Calculated properties

CsRbPdCl4 [#47] by LC-ωPBE -> bulk modulus 11 GPa
Na2TeF6 [#162] by GGA-PBEsol -> bulk modulus 39 GPa
Hf3N [#167] by PET-MAD-S 1.6 (machine-learned potential) -> bulk modulus 143 GPa
Mg2HgZnTe4 [P3m1] by PET-OMat-S (machine-learned potential) -> bulk modulus 35 GPa
Hg3Zn4Se7 [I-4m2] by Stillinger-Weber (force field) -> bulk modulus 59 GPa
WRhO4 [#65] by PET-OMat-S (machine-learned potential) (remark: doubtful: it relaxed to a cell whose proportions differ from the given one's by over 8%) -> bulk modulus 227 GPa
ScS [P-6m2] by GGA-PBEsol -> bulk modulus 106 GPa
CaCuGa6 [#123] by GGA-PBEsol -> bulk modulus 70 GPa
CaPd2AsP3 [#44] by GGA-PBEsol -> bulk modulus 99 GPa
ScPd5S [P4/mmm] by SevenNet-l3i5 (machine-learned potential) -> bulk modulus 144 GPa
Sr3CdIn2 [#123] by GGA-PBEsol -> bulk modulus 30 GPa
ordered GaTe0.5S0.5 [#186] by rVV10 -> bulk modulus 30 GPa
Ga3AlP3N [#6] by MACE-MPA-0 (machine-learned potential) -> bulk modulus 80 GPa
Sr2AuSb [#38] by GGA-PBEsol -> bulk modulus 42 GPa
LiAcPH [P4/nmm] by GGA-PBEsol -> bulk modulus 58 GPa
Al4P2AsSb [R3m] by GGA-PBEsol -> bulk modulus 72 GPa